PET-OMAD-S (machine-learned potential) run on InAl4As4Sb (Imm2), Zn substituting for Al (site 2 of 4), 1 in 12 finished: substitutional energy = 0.61 eV
r2SCAN+rVV10 run on Tl2VCS (P-6m2, #187), (11-20) slab, 3.4 Å thin film finished: conduction band minimum below the vacuum level = 3.08 eV